DFT results

| Compound | Space group | experimental value | Functional | Result |
|---|---|---|---|---|
| yttrium(III) oxide | R-3 | Y2O3 (Ia-3): band gap = 5.6 eV (approximate value) | HSE06 | theoretical least direct gap 5.72 eV; theoretical band gap with spin-orbit coupling 5.70 eV |
| Ga2Cu2Te3S | C2 | - | HSE06 | theoretical least direct gap 1.48 eV |
| yavapaiite-type BaZrP2O8 | - | - | HSE06 | theoretical least direct gap 6.21 eV |
| MgZn4Se5 | P3m1 | - | HSE06 | theoretical least direct gap 2.57 eV; theoretical band gap with spin-orbit coupling 2.43 eV |
| ZrSrGe2O7 | C2 | - | HSE06 | theoretical least direct gap 5.81 eV |
| crednerite MnCuO2 | - | density = 5380 kg/m³ (crednerite) | r²SCANh | theoretical least direct gap 2.11 eV; density 5.46 g/cm³; energy above competing phases -31 meV/atom |
| CaZn2F6 | Pnma | - | HSE06 | theoretical least direct gap 6.95 eV |
| Gd2Hf2O7 | Fd-3m | - | HSE06 | theoretical least direct gap 5.04 eV; theoretical band gap with spin-orbit coupling 4.97 eV |